At the band alignment in G0W0 (on r2SCAN's bands) level, Na₂PbCl₆(0001) surface (space group R3̄, #148) shows a G0W0 ionization potential of 9.84 eV and an EA (G0W0, most stable surface) of 5.80 eV.

According to DFT-PBE, Ba₃Cu₂Au₂(010) surface (space group Immm, #71) has a surface energy per unit area of 0.25 J/m2.

At the r2SCAN+rVV10 level, δ-TaN shows a total magnetic moment per atom of 0.00 Bohr magnetons per atom.

According to r2SCAN+rVV10, ScSeCl (space group Pmmn, #59) has a ΔH_f of -2.20 eV atom⁻¹.

At the DFT-r2SCAN level, HfNF (space group Pbcm) shows a mass density of 9.35 g cm⁻³ and a cohesion energy of 6.86 eV atom⁻¹.

At the DFT-r2SCAN level, ScNi₃ (space group Pmmn, #59) shows a cell volume per atom of 12.8 A^3/atom.

According to DFT-r2SCAN, BaAl₂Ge₂ (space group Pnma, #62) has a mass density of 4.64 g cm⁻³, an E_hull (compound itself excluded from the hull) of -116 meV/atom, a cohesion energy of 3.89 eV atom⁻¹ and a density of states at the Fermi energy of 0.05 per eV per atom.

At the PySCF (PBE-D3) level, H₂O/Si(100) (Si–Ge dimer site, strain ε = +1%) shows a molecular adsorption energy (positive if bound) of 0.680 eV, a hydrogen transfer barrier ΔE‡ of 0.171 eV, a binding energy of the dissociated state of 2.37 eV and an exothermicity of the dissociation step of 1.69 eV.